First-principles data

When LN (Cmcm) is calculated with PET-OMAD-S (machine-learned potential), the modulus of rigidity (Hill average) is 25.69 GPa, the polycrystalline Young's modulus (Hill) is 68.99 GPa, the energy relative to the R3c phase is 145.4 meV per atom, the ν_VRH is 0.343, the longitudinal acoustic velocity (polycrystalline average) is 5.495 km/s and the polycrystalline transverse sound velocity is 2.687 km/s. Experiment gives LiNbO3 (R3c) a shear modulus of 68 GPa, a Young's modulus of 170 GPa and a longitudinal speed of sound of 7.4 km/s. Experiment gives LiNbO3 (trigonal, R3c) a Poisson's ratio of 0.258 (single crystal, 293 K, Hill average of single-crystal constants, adiabatic, resonance) and a transverse speed of sound of 3.777 km/s (single crystal, 293 K, Hill average of single-crystal constants, adiabatic, resonance).
When hcp Sn (P63/mmc) is calculated with PBE, the DOS near EF (about ±0.2 eV) is 0.538 states/eV per atom.